beta-Si3N4 (P63/m), vacancy of Si, net spin 0 μB at charge -2 and 1 μB at charge -3
functional: HSE06 hybrid DFT
remark: a lower electronic state was found; such values missed their lab check
relaxation energy in charge state -2, from the equilibrium geometry of charge state -3: 2.31 eV
relaxation energy in charge state -3, from the equilibrium geometry of charge state -2: 3.06 eV

monoclinic hafnium dioxide (P2₁/c, no. 14), hydrogen-lanthanum pair (Hᵢ–La_Hf), total magnetic moment 0 μB for q = 0 and 1 μB for q = -1
functional: DD-r2SCAN
remark: one charge is never the lowest (negative U); from an extrapolated curve; such values missed their lab check
relaxation energy in charge state -1, from the equilibrium geometry of charge state 0: 0.99 eV
S (q = -1, from the q = 0 geometry): 27

α-quartz SiO2 (P3221), interstitial Cu, net spin 0 μB at charge +1 and 1 μB at charge 0
functional: HISS
remark: one charge is never the lowest (negative U); such values missed their lab check
relaxation energy in charge state +1, from the equilibrium geometry of charge state 0: 3.17 eV